First-principles data

When the reaction HfCl4 → HfCl3* + Cl* at a full inhibitor layer of 1,2,4-triazole (bound by triazole + OH* → C2H2N3* + H2O; 4.2 per nm²), less one molecule per cell, on amorphous HfO2 film surface with an areal OH density of 6.7/nm² (1.19 nm² surface unit cell, gas-phase pressure of 10 Pa) is calculated with transition-state theory on optB88-vdW//r²SCAN+rVV10 (remark: not checked against measurements; an unconfirmed saddle; one patch of a glass that a learned potential made; with estimated vibrations), the Arrhenius activation energy of the reaction from the adsorbed state (250 °C) is 1.07 eV, the log10 of the rate constant of the reaction from the adsorbed state in s⁻¹ (250 °C) is 2.5, the log10 of the reverse rate constant in s⁻¹ (250 °C) is 2.8 and the log10 of the forward rate per site in s⁻¹, ignoring the reverse reaction (250 °C) is 2.3. When the reaction C7H5O* + H2 → benzaldehyde + H* at a full inhibitor layer of benzaldehyde (bound by benzaldehyde → C7H5O* + ½ H2; 2.5 per nm²) on clean Ru(0001) surface (1.57 nm² surface unit cell, gas-phase pressure of 10 Pa) is calculated with transition-state theory on rev-vdW-DF2//r²SCAN+rVV10 (remark: r2SCAN+rVV10 missed its lab check on layers' densities and losses; includes a rearrangement of the surface), the Arrhenius activation energy of the reaction from the adsorbed state (250 °C) is 0.04 eV and the log10 of the rate constant of the reaction from the adsorbed state in s⁻¹ (250 °C) is 12.3.